Sr2InNbO6 (space group C2/m, monoclinic)
functional: r2SCAN meta-GGA
average atomic basin volume of strontium from Bader analysis: 16.4 Å³
average atomic basin volume of indium from Bader analysis: 11.1 Å³
average atomic basin volume of niobium from Bader analysis: 8.7 Å³
average atomic basin volume of oxygen from Bader analysis: 13.7 Å³

Sr3GaO (space group Pm-3m)
functional: r²SCAN+rVV10
average atomic basin volume of strontium from Bader analysis: 21.1 Å³
average atomic basin volume of gallium from Bader analysis: 52.7 Å³
average atomic basin volume of oxygen from Bader analysis: 16.5 Å³

CsCuHfTe2S (space group Cmcm, orthorhombic)
functional: r²SCAN+rVV10
average atomic basin volume of cesium from Bader analysis: 35.4 Å³
average atomic basin volume of copper from Bader analysis: 13.8 Å³
average atomic basin volume of hafnium from Bader analysis: 14.1 Å³
average atomic basin volume of tellurium from Bader analysis: 40.3 Å³
average atomic basin volume of sulfur from Bader analysis: 25.9 Å³

Ag3V4S8 (space group Cm, monoclinic)
functional: r2SCAN meta-GGA
average atomic basin volume of silver from Bader analysis: 20.7 Å³
average atomic basin volume of vanadium from Bader analysis: 9.3 Å³
average atomic basin volume of sulfur from Bader analysis: 22.6 Å³

La3VN5 (space group I4/mcm, tetragonal)
functional: r2SCAN meta-GGA
average atomic basin volume of lanthanum from Bader analysis: 18.4 Å³
average atomic basin volume of vanadium from Bader analysis: 7.7 Å³
average atomic basin volume of nitrogen from Bader analysis: 14.5 Å³

Mg5Au2 (space group Ibam, orthorhombic)
functional: r2SCAN meta-GGA
average atomic basin volume of magnesium from Bader analysis: 7.3 Å³
average atomic basin volume of gold from Bader analysis: 49.8 Å³

ScNb2C2 (space group C2/c, monoclinic)
functional: r2SCAN meta-GGA
average atomic basin volume of scandium from Bader analysis: 10.3 Å³
average atomic basin volume of niobium from Bader analysis: 16.1 Å³
average atomic basin volume of carbon from Bader analysis: 13.2 Å³

Tl2ThI4Cl2 (space group C2/m)
functional: r²SCAN+rVV10
average atomic basin volume of thallium from Bader analysis: 35.0 Å³
average atomic basin volume of thorium from Bader analysis: 21.7 Å³
average atomic basin volume of iodine from Bader analysis: 46.9 Å³
average atomic basin volume of chlorine from Bader analysis: 32.0 Å³

BaLaGe2 (space group Cmcm, orthorhombic)
functional: r2SCAN meta-GGA
average atomic basin volume of barium from Bader analysis: 32.7 Å³
average atomic basin volume of lanthanum from Bader analysis: 29.1 Å³
average atomic basin volume of germanium from Bader analysis: 30.3 Å³

Zr3VRu4 (space group P4/mmm, tetragonal)
functional: r2SCAN meta-GGA
average atomic basin volume of zirconium from Bader analysis: 12.8 Å³
average atomic basin volume of vanadium from Bader analysis: 10.4 Å³
average atomic basin volume of ruthenium from Bader analysis: 20.6 Å³

NaAu3Ge (space group Pa-3, cubic)
functional: r2SCAN meta-GGA
average atomic basin volume of sodium from Bader analysis: 8.6 Å³
average atomic basin volume of gold from Bader analysis: 23.2 Å³
average atomic basin volume of germanium from Bader analysis: 15.7 Å³

SrFePu2N4 (space group Cmcm, orthorhombic)
functional: r2SCAN meta-GGA
average atomic basin volume of strontium from Bader analysis: 17.7 Å³
average atomic basin volume of iron from Bader analysis: 10.0 Å³
average atomic basin volume of plutonium from Bader analysis: 16.9 Å³
average atomic basin volume of nitrogen from Bader analysis: 14.4 Å³

Zr2NbSi2 (space group P4/mbm, tetragonal)
functional: r2SCAN meta-GGA
average atomic basin volume of zirconium from Bader analysis: 14.6 Å³
average atomic basin volume of niobium from Bader analysis: 19.3 Å³
average atomic basin volume of silicon from Bader analysis: 20.1 Å³

Rb2NiI5 (space group I4mm, tetragonal)
functional: r²SCAN+U+rVV10
average atomic basin volume of rubidium from Bader analysis: 29.8 Å³
average atomic basin volume of nickel from Bader analysis: 14.0 Å³
average atomic basin volume of iodine from Bader analysis: 47.8 Å³

TiPd3Be2 (space group P4/mmm, tetragonal)
functional: r2SCAN meta-GGA
average atomic basin volume of titanium from Bader analysis: 10.7 Å³
average atomic basin volume of palladium from Bader analysis: 19.8 Å³
average atomic basin volume of beryllium from Bader analysis: 2.5 Å³

TaSe2 (space group C2/m, monoclinic)
functional: r²SCAN+rVV10
average atomic basin volume of tantalum from Bader analysis: 13.6 Å³
average atomic basin volume of selenium from Bader analysis: 26.5 Å³

clathrate-II CsNa2Si17
functional: r2SCAN meta-GGA
average atomic basin volume of cesium from Bader analysis: 34.8 Å³
average atomic basin volume of sodium from Bader analysis: 9.4 Å³
average atomic basin volume of silicon from Bader analysis: 20.6 Å³

LaCoSb (space group Cmcm)
functional: r2SCAN meta-GGA
average atomic basin volume of lanthanum from Bader analysis: 23.5 Å³
average atomic basin volume of cobalt from Bader analysis: 18.9 Å³
average atomic basin volume of antimony from Bader analysis: 31.2 Å³

Mg2Pb (space group Fm-3m, cubic)
functional: r2SCAN meta-GGA
average atomic basin volume of magnesium from Bader analysis: 8.6 Å³
average atomic basin volume of lead from Bader analysis: 62.5 Å³

CaFe6Ge6 (space group P6/mmm, hexagonal)
functional: r2SCAN meta-GGA
average atomic basin volume of calcium from Bader analysis: 11.7 Å³
average atomic basin volume of iron from Bader analysis: 11.9 Å³
average atomic basin volume of germanium from Bader analysis: 17.0 Å³

Te2Se (space group P-3m1)
functional: r²SCAN+rVV10
average atomic basin volume of tellurium from Bader analysis: 28.9 Å³
average atomic basin volume of selenium from Bader analysis: 27.1 Å³

Ca5Ge5Si2 (space group C2/m, monoclinic)
functional: r2SCAN meta-GGA
average atomic basin volume of calcium from Bader analysis: 14.5 Å³
average atomic basin volume of germanium from Bader analysis: 31.6 Å³
average atomic basin volume of silicon from Bader analysis: 24.2 Å³

Sm2Mo3O12 (space group C2/c)
functional: r2SCAN meta-GGA
average atomic basin volume of samarium from Bader analysis: 14.9 Å³
average atomic basin volume of molybdenum from Bader analysis: 9.7 Å³
average atomic basin volume of oxygen from Bader analysis: 14.7 Å³

ordered TiTa0.5Nb2.5 (space group I4/mmm, tetragonal)
functional: r2SCAN meta-GGA
average atomic basin volume of titanium from Bader analysis: 12.2 Å³
average atomic basin volume of tantalum from Bader analysis: 20.3 Å³
average atomic basin volume of niobium from Bader analysis: 19.5 Å³